Relaxed structures from a DFT study of Ga on Hf's site near the interface of amorphous HfO2 on amorphous In3GaZn2O8

They can include metastable forms and reference structures, such as a clean host or a free molecule. Learned potentials proposed many of the starting structures, and made any amorphous part.

A periodic cell (Ga11Hf39In30O160Zn20, charge -1), relaxed in HSE06:
260
Lattice="11 0 0 0 11 0 0 0 26.6804" pbc="T T T"
O 7.951 1.03 0.02
O 5.245 3.35 0.052
In 1.848 9.301 0.224
O 4.348 5.815 0.339
O 4.021 0.126 0.461
Ga 0.816 4.112 0.722
O 3.553 8.306 0.71
O 10.448 5.504 0.911
Zn 4.722 1.799 1.024
In 9.639 1.884 0.959
O 0.367 7.865 1.123
O 6.779 9.861 1.255
O 7.059 5.446 1.391
Zn 6.87 7.553 1.567
In 9.856 9.399 1.785
O 0.867 10.293 1.84
O 1.922 5.125 1.894
O 0.513 2.715 1.981
Zn 5.749 4.115 1.959
In 4.753 9.693 1.972
Zn 7.191 0.546 2.064
In 3.674 6.596 2.1
O 8.726 7.625 2.241
O 9.198 0.301 2.42
In 8.833 5.289 2.382
Ga 0.7 6.476 2.369
In 1.739 1.061 2.466
O 6.263 2.262 2.454
O 3.444 2.225 2.559
O 9.05 3.204 2.773
O 5.308 7.743 2.821
O 2.087 7.354 3.247
O 3.103 10.479 3.176
Zn 3.017 3.963 3.29
O 4.65 5.062 3.315
O 10.518 5.855 3.636
O 5.76 10.803 3.58
In 1.591 9.22 3.805
Zn 4.305 1.004 3.916
Zn 7.548 2.46 3.907
O 10.415 9.188 3.941
In 10.923 3.561 4.008
O 0.611 1.351 4.313
O 7.89 5.653 4.28
In 9.878 0.17 4.505
In 9.128 7.487 4.488
In 5.736 6.559 4.632
O 1.823 4.048 4.769
O 7.971 0.726 4.927
O 7.185 8.104 4.966
In 6.567 9.967 5.31
O 3.42 1.358 5.558
O 7.018 3.109 5.677
O 9.767 3.689 5.683
O 3.789 6.895 5.687
Ga 8.053 4.666 5.863
O 1.836 9.255 5.852
In 1.487 1.131 6.286
In 2.567 5.27 6.262
O 6.254 5.499 6.348
O 9.832 7.878 6.446
O 4.707 9.713 6.38
O 10.621 0.041 6.508
Ga 3.354 8.442 6.582
Ga 4.21 0.406 6.942
In 7.597 1.445 6.923
Zn 5.466 3.595 6.875
Zn 0.213 9.14 6.932
O 7.422 10.383 7.191
O 5.538 1.568 7.404
O 3.789 4.233 7.517
O 8.74 5.282 7.494
O 0.98 5.504 7.515
In 10.533 3.965 7.685
O 2.691 0.287 7.946
O 0.808 2.244 7.938
Ga 9.108 7.036 7.872
O 9.043 2.29 8.077
Zn 6.358 6.036 8.162
O 2.861 8.062 8.32
In 10.258 0.554 8.563
O 7.511 7.555 8.714
O 6.308 4.06 8.814
O 0.43 9.73 8.831
Zn 1.446 6.711 8.998
In 6.998 9.65 9.062
O 10.351 7.01 9.252
Zn 5.409 1.311 9.414
Zn 2.106 1.908 9.368
In 2.571 9.761 9.529
In 4.294 4.44 9.551
O 4.997 10.381 9.576
O 9.002 10.025 9.729
O 7.267 1.247 9.753
In 7.995 3.337 9.754
O 10.014 4.206 9.796
O 5.264 6.39 9.83
O 3.966 2.43 9.897
O 2.65 5.631 10.249
Ga 10.457 8.773 10.234
O 10.4 1.172 10.517
O 1.276 8.01 10.688
O 2.291 0.413 10.752
Ga 9.775 5.879 10.753
In 6.992 7.035 10.97
In 3.776 7.155 11.121
O 6.623 9.048 11.145
O 1.63 2.933 11.178
O 7.987 5.241 11.161
In 8.5 0.555 11.257
O 9.137 7.632 11.318
O 3.548 9.115 11.533
Ga 5.143 10.101 11.535
In 10.595 3 11.589
Zn 0.727 0.349 11.839
O 8.505 2.681 11.776
In 3.551 1.888 11.925
O 4.037 4.036 12.109
In 2.023 4.751 12.093
O 10.86 5.212 12.144
O 10.772 9.655 12.069
O 5.409 0.85 12.233
O 5.401 6.722 12.547
In 1.308 8.296 12.758
Zn 8.028 4.188 12.904
O 8.052 10.668 13.033
O 2.587 6.563 13.136
In 9.11 8.762 13.081
O 10.822 1.475 13.158
Ga 4.965 5.069 13.274
O 2.627 0.987 13.57
O 5.205 9.822 13.67
O 6.382 4.071 13.811
O 10.692 7.463 13.842
O 1.216 3.888 13.922
Zn 5.864 8.015 13.994
O 7.727 7.726 14.119
Hf 6.362 0.379 14.221
Hf 10.963 5.546 14.341
Zn 3.376 10.345 14.33
O 9.198 4.551 14.405
O 2.244 8.751 14.598
Zn 9.8 0.69 14.706
Hf 1.194 1.998 14.684
O 4.315 5.278 15.008
O 5.226 1.897 15.111
Hf 3.117 6.984 15.317
O 8.086 0.427 15.402
O 0.506 10.918 15.394
Zn 8.294 6.712 15.597
O 10.45 2.407 15.658
O 4.889 7.947 15.693
Hf 5.821 3.881 15.788
O 1.485 5.858 15.762
O 2.469 2.334 16.23
O 10.016 5.929 16.225
O 5.871 10.726 16.184
O 3.139 10.675 16.296
O 7.493 2.796 16.395
Hf 9.273 3.836 16.428
O 6.95 5.438 16.397
Hf 1.385 9.709 16.697
Hf 4.357 1.175 16.855
O 7.664 7.922 17.092
O 2.408 7.794 17.164
Hf 5.828 8.908 17.215
Hf 7.816 0.905 17.328
O 4.646 3.37 17.346
O 10.789 8.268 17.4
O 0.177 4.103 17.574
Hf 0.662 6.393 17.59
O 9.496 10.669 17.702
Hf 2.065 3.302 17.904
O 9.285 2.08 18.217
O 8.676 4.658 18.203
O 5.969 1.25 18.317
Hf 7.106 5.998 18.366
Hf 9.065 8.79 18.393
O 5.346 7.374 18.463
O 7.25 10.014 18.534
O 1.32 10.665 18.48
O 4.541 9.879 18.554
O 3.392 1.859 18.689
O 2.218 5.181 18.68
O 0.933 2.145 19.129
Hf 10.534 0.564 19.23
O 6.017 4.752 19.314
Hf 10.092 3.682 19.415
Hf 5.266 2.95 19.468
O 10.739 5.915 19.477
O 8.368 7.162 19.52
Hf 3.739 8.161 19.53
O 1.631 7.752 19.8
O 10.069 9.46 20.044
Hf 2.547 0.675 20.133
Hf 5.961 10.702 20.061
O 6.869 2.369 20.502
Hf 1.594 5.792 20.605
O 4.559 1.015 20.739
O 9.856 1.946 20.674
O 8.748 4.482 20.723
O 3.717 6.5 20.676
O 2.782 9.741 20.807
O 5.137 9.015 20.938
O 0.677 0.191 20.997
O 0.502 4.034 21.003
Hf 9.369 6.32 21.143
O 4.377 3.631 21.193
Hf 0.788 9.081 21.238
O 7.409 10.619 21.39
O 2.341 1.92 21.755
O 0.179 6.979 21.878
Hf 7.525 3.434 21.986
Hf 0.337 2.168 22.056
O 8.167 7.629 22.098
Hf 4.435 5.417 22.267
O 6.465 5.17 22.35
O 2.305 5.571 22.501
Hf 4.195 2.082 22.743
Hf 4.01 9.117 22.696
Hf 8.37 9.553 22.669
O 2.077 8.509 22.858
O 10.376 9.425 22.869
O 4.245 0.03 23.133
O 8.886 5.365 23.07
O 4.956 7.303 23.244
O 6.241 2.303 23.274
O 8.933 2.597 23.26
O 0.382 0.825 23.637
O 4.06 3.979 23.684
Hf 7.254 6.6 23.73
O 0.502 3.292 23.791
Hf 1.415 6.804 23.798
O 7.297 8.674 24.152
O 8.648 10.879 24.335
Hf 9.753 4.154 24.493
Hf 7.542 1.646 24.737
O 3.296 1.768 24.705
O 4.053 9.162 24.827
Hf 10.767 10.27 24.771
O 10.997 5.824 24.871
O 5.785 5.696 24.953
O 2.902 6.263 24.998
Ga 4.067 0.042 25.175
O 6.054 0.224 25.193
Hf 1.212 1.889 25.204
O 0.546 8.312 25.202
O 8.041 3.501 25.445
O 8.458 6.326 25.445
O 1.817 10.7 25.399
Hf 3.878 4.34 25.645
Hf 4.604 7.368 25.596
Hf 7.316 9.801 25.951
O 10.61 3.228 26.203
Zn 6.979 4.88 26.247
Hf 10.15 7.089 26.219
O 10.797 0.729 26.252
O 2.177 3.492 26.298
O 9.332 9.134 26.344
O 6.307 8.036 26.407

A periodic cell (Ga21Hf79In60O320Zn40, charge +1), relaxed in HSE06:
520
Lattice="11 11 0 -11 11 0 0 0 26.6804" pbc="T T T"
O -5.787 14.433 0.055
In 1.718 9.289 0.225
O 4.365 5.94 0.337
In -9.285 9.294 0.288
O -8.401 11.346 0.275
O -6.955 11.262 0.281
O 4.343 16.823 0.309
O 5.063 11.073 0.55
Ga 0.83 4.092 0.71
O -7.48 8.355 0.713
O 3.472 8.37 0.725
Ga 0.826 15.06 0.733
O -0.557 5.401 0.849
O -0.504 16.379 0.918
In -1.403 1.951 1.036
In -1.337 12.778 0.969
O 0.356 7.817 1.125
Zn -6.214 12.905 1.109
Zn 5.073 12.92 1.119
O 0.47 18.759 1.092
O -4.402 10.023 1.177
O -3.971 5.293 1.393
Zn -4.202 7.318 1.359
Zn 6.936 7.464 1.443
O -3.931 16.394 1.415
O 7.473 9.713 1.468
O -2.25 7.473 1.624
O -2.099 18.39 1.578
In -1.209 9.339 1.793
In -1.371 20.42 1.817
O 1.928 5.123 1.898
O 0.76 10.237 1.909
In 1.948 11.973 1.928
O 0.58 13.57 1.904
O 1.94 16.042 1.948
O 0.549 2.692 1.96
In 4.853 9.577 1.973
Zn -5.218 15.132 2.048
O 0.694 21.177 1.977
In 3.668 6.614 2.121
In -6.239 9.55 2.053
In 3.653 17.521 2.087
In -2.128 5.331 2.34
Zn -3.853 11.47 2.283
In -9.273 11.985 2.316
Ga 0.746 6.493 2.397
O -1.873 11.233 2.414
Zn 7.239 11.417 2.365
Zn 5.937 15.134 2.44
In -2.111 16.251 2.37
Ga 0.728 17.429 2.383
O 9.272 11.456 2.5
O 3.582 13.186 2.458
O -4.685 13.266 2.452
O 6.477 13.294 2.503
O -7.545 13.169 2.565
O -1.872 3.27 2.784
O -5.636 7.619 2.751
O 5.395 7.693 2.76
O -1.872 14.154 2.77
O 3.134 10.456 2.96
O -7.912 10.404 3.067
Zn 3.035 3.914 3.289
O 4.636 5.068 3.327
O 2.108 7.402 3.262
Zn 3.013 14.844 3.288
O 2.119 18.314 3.266
O 4.609 16.043 3.436
O -0.508 5.972 3.622
O -5.269 10.739 3.626
O 5.779 10.734 3.577
O -0.507 16.961 3.648
In 1.566 9.301 3.736
In 1.51 20.174 3.755
O -0.699 9.095 3.909
Zn -6.779 11.898 3.934
Zn 4.228 11.885 3.881
Zn -3.389 13.485 3.925
O -0.764 20.107 3.923
In -0.019 3.479 4.014
Zn 7.756 13.47 4.002
In -0.028 14.34 4.017
O -3.101 5.656 4.248
O 0.661 1.318 4.299
O 0.606 12.268 4.304
O -3.088 16.638 4.256
In -1.116 11.111 4.516
In 9.927 11.133 4.55
In 5.778 6.552 4.625
In -5.259 6.603 4.663
In -1.795 7.411 4.667
In -1.78 18.384 4.68
O 1.838 4.078 4.75
O -3.748 8.134 4.843
O 1.824 14.99 4.76
O 7.262 8.1 4.859
O -3.025 11.716 4.913
O 7.997 11.699 4.953
In 6.615 9.929 5.346
In -4.4 9.955 5.362
O 3.428 12.319 5.523
O -1.218 3.695 5.649
O -7.556 12.338 5.583
O 3.822 6.911 5.652
O -3.963 14.109 5.678
O 7.049 14.116 5.703
O -1.21 14.691 5.654
O 3.807 17.911 5.682
O -9.182 9.258 5.788
O 1.841 9.305 5.775
Ga -2.933 4.68 5.871
Ga -2.919 15.655 5.866
In 2.577 16.259 6.225
In 2.596 5.288 6.256
O -4.691 5.545 6.348
O 4.723 9.716 6.333
In -9.486 12.114 6.293
In 1.487 12.093 6.26
O -4.697 16.521 6.346
O -6.281 9.704 6.38
O -1.122 7.902 6.547
Ga 3.351 8.461 6.528
O -0.392 11.008 6.525
O 10.652 11.029 6.529
Ga -7.663 8.458 6.56
O -1.124 18.904 6.563
Ga 4.224 11.406 6.928
In -3.381 12.445 6.934
Zn -5.508 14.594 6.893
Zn 5.49 14.603 6.891
Zn 0.287 9.153 6.979
Ga -6.762 11.398 6.981
In 7.595 12.432 6.973
Zn 0.284 20.147 7.003
O -3.546 10.38 7.208
O 7.434 10.365 7.212
O -5.436 12.569 7.412
O 5.539 12.574 7.398
O 3.825 4.269 7.512
O -2.204 5.301 7.47
O 0.999 5.51 7.495
O 3.822 15.276 7.5
O -2.207 16.292 7.472
O 1 16.504 7.488
In -0.441 3.968 7.681
In -0.437 14.959 7.676
O 0.832 2.247 7.933
Ga -1.869 7.036 7.948
O -8.299 11.264 7.948
O 2.704 11.271 7.922
O 0.829 13.231 7.919
Ga -1.865 18.022 7.954
O -1.929 2.304 8.065
O -1.934 13.306 8.069
Zn -4.661 6.063 8.175
Zn -4.65 17.047 8.17
O 2.818 8.09 8.254
O 2.809 19.09 8.286
In -0.725 11.561 8.571
In 10.277 11.569 8.579
O 7.524 7.545 8.741
O -3.48 7.56 8.734
O -4.674 15.076 8.814
O 6.32 15.086 8.804
O 0.459 9.749 8.861
O 0.446 20.754 8.875
Zn 1.46 6.714 8.993
Zn 1.457 17.703 8.99
In 7.016 9.644 9.091
In -3.974 9.669 9.091
O -0.606 7.011 9.29
O -0.601 18.008 9.298
Zn -5.565 12.335 9.439
Zn 5.411 12.317 9.422
Zn -8.887 12.921 9.379
Zn 2.114 12.912 9.36
In 2.594 9.767 9.531
In 4.3 4.457 9.563
In -8.42 9.767 9.557
O -5.978 10.4 9.568
O 5.011 10.385 9.571
In 4.291 15.46 9.553
In -2.993 3.365 9.749
O -1.972 10.035 9.74
O 9.014 10.038 9.742
O -3.702 12.254 9.739
O 7.281 12.268 9.714
O -0.978 4.227 9.794
O -5.745 6.413 9.83
O 5.261 6.408 9.833
In -2.983 14.355 9.754
O -0.969 15.225 9.797
O -7.025 13.445 9.89
O 3.97 13.449 9.883
O 2.651 5.648 10.251
Ga -0.512 8.791 10.262
O 2.644 16.647 10.257
Ga -0.522 19.791 10.272
O -0.591 1.189 10.526
O -0.579 12.189 10.519
O 1.311 8.027 10.707
O 2.308 11.433 10.744
O 1.31 19.036 10.723
Ga -1.213 5.897 10.78
O -8.701 11.436 10.758
Ga -1.209 16.892 10.787
In -4.008 7.049 10.982
In 6.993 7.039 10.99
In 3.771 7.169 11.136
In 3.762 18.175 11.131
O 1.638 2.955 11.183
O -3.005 5.262 11.159
O -4.363 9.064 11.158
O 6.627 9.054 11.158
In 8.499 11.584 11.248
O 1.643 13.953 11.19
O -2.998 16.256 11.168
O -1.849 7.653 11.326
In -2.476 11.577 11.261
O -1.85 18.652 11.331
O -7.43 9.141 11.533
O 3.56 9.135 11.534
Ga -5.841 10.126 11.532
Ga 5.15 10.117 11.537
In -0.4 3.02 11.583
In -0.393 14.018 11.585
O -2.497 2.702 11.765
Zn 0.751 11.373 11.85
O -2.485 13.7 11.775
Zn -10.261 11.373 11.857
In -7.446 12.909 11.926
In 3.553 12.909 11.921
O 4.04 4.059 12.103
In 2.024 4.773 12.104
O -0.208 9.677 12.085
O 4.038 15.06 12.103
In 2.025 15.772 12.115
O -0.219 20.678 12.094
O -0.136 5.223 12.164
O -5.58 11.88 12.217
O 5.415 11.872 12.214
O -0.132 16.224 12.174
O -5.605 6.741 12.538
O 5.398 6.74 12.548
In 1.314 8.313 12.782
In 1.301 19.31 12.796
Zn -2.959 4.208 12.901
Zn -2.956 15.202 12.911
O -2.944 10.691 13.029
O 8.041 10.693 13.017
In -1.885 8.788 13.083
In -1.898 19.793 13.087
O -0.18 1.515 13.159
O 2.59 6.586 13.163
O -0.173 12.505 13.162
O 2.589 17.589 13.173
Ga 4.969 5.086 13.272
Ga 4.97 16.089 13.266
O -8.383 12.003 13.565
O 2.62 12.006 13.568
O -5.797 9.857 13.664
O 5.196 9.85 13.672
O -4.611 15.09 13.801
O 6.387 15.087 13.792
O 1.231 3.925 13.942
O -0.306 7.482 13.857
O -0.318 18.482 13.868
Zn -5.131 8.048 13.962
Zn 5.862 8.043 13.982
O 1.231 14.929 13.959
O -3.274 7.738 14.097
O 7.721 7.742 14.109
Hf -4.636 11.413 14.207
Hf 6.358 11.407 14.205
Zn -7.623 10.362 14.325
Zn 3.369 10.366 14.334
O -1.809 4.594 14.412
Hf -0.03 5.571 14.365
O -1.81 15.596 14.424
Hf -0.033 16.574 14.378
O 2.233 8.767 14.645
Hf 1.196 2.03 14.682
Zn -1.204 11.728 14.709
Zn 9.789 11.742 14.7
Hf 1.193 13.027 14.688
O 2.227 19.766 14.655
O 4.319 5.298 15.008
O 4.32 16.296 15.004
O -5.784 12.928 15.094
O 5.215 12.921 15.092
Hf 3.128 6.994 15.339
Hf 3.136 17.99 15.338
O -10.507 10.956 15.389
O 0.502 10.952 15.404
O -2.919 11.445 15.392
O 8.077 11.447 15.382
Zn -2.703 6.715 15.564
Zn -2.71 17.716 15.576
O -0.55 2.448 15.662
O -6.107 7.975 15.656
O 4.888 7.973 15.679
O -0.554 13.443 15.666
O 1.488 5.895 15.808
Hf -5.176 14.897 15.774
Hf 5.829 14.894 15.764
O 1.484 16.918 15.824
O -0.986 5.949 16.247
O -5.136 10.766 16.175
O 5.871 10.764 16.189
O -8.527 13.384 16.221
O 2.468 13.376 16.234
O -7.88 10.724 16.279
O 3.13 10.713 16.298
O -0.993 16.948 16.264
Hf -1.744 3.866 16.432
O -4.03 5.439 16.379
O -3.512 13.805 16.389
O 7.489 13.803 16.383
Hf -1.744 14.863 16.442
O -4.04 16.444 16.393
Hf -9.624 9.741 16.66
Hf 1.383 9.732 16.682
Hf -6.652 12.212 16.838
Hf 4.349 12.214 16.842
O -3.347 7.93 17.063
O 7.639 7.937 17.07
O 2.463 7.816 17.241
Hf -5.178 8.93 17.179
Hf 5.811 8.933 17.201
Hf -3.207 11.918 17.316
Hf 7.79 11.916 17.308
O -6.331 14.395 17.346
O 4.678 14.389 17.337
O 2.503 18.83 17.267
O -0.202 8.289 17.391
O -0.197 19.293 17.379
O 0.152 4.122 17.594
Hf 0.657 6.418 17.628
O 0.141 15.113 17.606
Hf 0.649 17.42 17.646
O -1.521 10.686 17.681
O 9.473 10.686 17.663
Hf 2.032 3.325 17.9
Hf 2.019 14.316 17.912
O -1.74 2.084 18.23
O -2.352 4.658 18.219
O -1.745 13.081 18.246
O -2.366 15.651 18.231
Hf -3.909 6.023 18.341
Hf -1.953 8.807 18.346
O -5.046 12.277 18.323
O 5.953 12.269 18.326
Hf -1.954 19.81 18.34
O -5.686 7.383 18.405
O 5.316 7.388 18.44
Hf -3.917 17.018 18.355
O -6.499 9.892 18.499
O 4.504 9.887 18.543
O -3.779 10.022 18.498
O 7.228 10.025 18.525
O -9.705 10.681 18.461
O 1.297 10.664 18.488
O 2.202 5.189 18.714
O -7.635 12.894 18.666
O 3.373 12.894 18.678
O 2.191 16.186 18.707
O 0.91 2.147 19.123
O 0.908 13.13 19.128
Hf -0.503 0.571 19.211
Hf -0.507 11.569 19.233
Hf -7.377 8.139 19.349
O -5.022 15.811 19.336
O 5.989 15.812 19.322
Hf -0.929 3.682 19.419
Hf 3.669 8.142 19.442
Hf 5.253 13.999 19.433
Hf -0.947 14.679 19.437
O -0.285 5.899 19.505
O -2.636 7.182 19.493
Hf -5.755 13.995 19.452
O -0.31 16.88 19.509
O -2.645 18.19 19.5
O 1.507 18.722 19.734
O 1.557 7.734 19.782
O -0.983 9.478 20.021
Hf -5.105 10.694 20.002
Hf 5.913 10.702 20.029
O -0.978 20.495 19.999
Hf -8.493 11.683 20.073
Hf 2.509 11.679 20.082
O -4.167 13.466 20.526
O 6.831 13.452 20.517
Hf 1.557 5.785 20.634
Hf 1.538 16.786 20.628
O -1.159 1.945 20.685
O -2.252 4.5 20.735
O 3.662 6.544 20.704
O -8.259 9.716 20.713
O 4.528 12.036 20.721
O -6.47 12.068 20.686
O -1.157 12.945 20.705
O 3.631 17.579 20.655
O 2.741 9.733 20.776
O -2.267 15.503 20.757
O -5.897 9.01 20.861
O 5.087 9.025 20.915
O 0.504 4.008 21.024
O -10.346 11.192 20.983
O 0.649 11.191 21.003
O 0.504 14.993 21.026
Hf -1.672 6.34 21.128
O 4.301 14.688 21.133
Hf -1.685 17.351 21.132
Hf 0.731 9.085 21.196
O -6.676 14.689 21.197
Hf 0.731 20.08 21.17
O -3.631 10.659 21.3
O 7.334 10.646 21.391
O -8.678 12.911 21.727
O 2.32 12.913 21.722
O 0.132 6.982 21.893
O 0.121 17.983 21.877
Hf 0.326 2.155 22.05
Hf -3.503 3.508 21.99
Hf -3.51 14.498 22.014
O -2.931 7.601 22.074
Hf 0.336 13.154 22.066
O -2.939 18.627 22.095
Hf 4.391 16.477 22.209
O -4.588 5.224 22.347
Hf 4.388 5.465 22.289
O -4.59 16.219 22.411
Hf -7.054 9.108 22.547
O 2.265 16.639 22.526
O 2.263 5.62 22.559
Hf 3.923 9.169 22.607
Hf -2.748 9.528 22.565
Hf -6.816 13.111 22.647
Hf 4.177 13.147 22.639
Hf 8.259 9.541 22.653
O 1.982 8.573 22.843
O -0.742 9.406 22.8
O 1.993 19.561 22.799
O -0.722 20.389 22.794
O -6.611 11 22.982
O -2.164 5.356 23.093
O 4.29 11.05 23.133
O -2.139 16.383 23.096
O -2.067 2.628 23.261
O -6.157 7.365 23.254
O 4.816 7.416 23.296
O -4.792 13.345 23.283
O 6.228 13.38 23.271
O -2.084 13.617 23.28
O 4.028 15.032 23.614
O 0.531 0.739 23.664
O 0.579 11.687 23.723
O -6.967 14.987 23.718
O 0.469 3.279 23.803
Hf -3.791 6.614 23.768
Hf 1.358 6.878 23.807
O 0.451 14.256 23.805
Hf -3.727 17.621 23.781
Hf 1.351 17.878 23.806
O -3.771 8.71 24.126
O -2.419 10.896 24.211
O 8.681 10.923 24.247
O 7.323 8.682 24.256
Hf -1.251 4.206 24.516
O 3.216 12.816 24.541
Hf -1.248 15.203 24.529
O -7.783 12.594 24.562
Hf -0.511 10.273 24.681
Hf -3.438 12.716 24.699
Hf 7.598 12.718 24.657
Hf -0.417 21.24 24.669
O -7.193 9.261 24.806
O -5.285 5.744 24.948
O -0.067 5.924 24.897
O 3.73 9.264 24.864
Ga -6.732 11.061 24.918
O -0.066 16.918 24.906
O 5.742 5.835 24.991
O 6.197 11.231 24.979
O 2.829 17.32 25.012
O 2.833 6.354 25.051
Hf 1.26 1.916 25.183
O -4.92 11.283 25.17
O 0.643 19.497 25.234
O 0.547 8.52 25.251
Hf 4.177 11.164 25.279
Hf 1.197 12.901 25.255
O -2.976 14.548 25.447
O -2.917 3.526 25.488
O -2.616 6.349 25.454
O -2.602 17.314 25.498
Hf -6.513 7.442 25.561
Hf 4.52 7.486 25.593
Hf 3.863 15.378 25.577
Hf 3.872 4.478 25.657
Hf -3.712 9.838 25.951
Hf 7.375 9.922 26.066
O 0.283 0.403 26.18
O -0.373 3.038 26.195
O 2.189 3.555 26.234
O -0.095 11.542 26.204
O -0.401 14.104 26.191
O -1.631 20.183 26.218
Zn -4.25 4.684 26.258
Hf -0.995 7.11 26.321
O -1.732 9.191 26.283
O 2.171 14.529 26.259
Zn -4.087 15.875 26.258
O -4.796 8.113 26.364
O 5.259 14.213 26.408
Hf -0.943 18.127 26.371
O 6.083 8.366 26.546
O 2.418 11.342 26.519
O -2.941 11.988 26.577
O 8.103 11.979 26.594
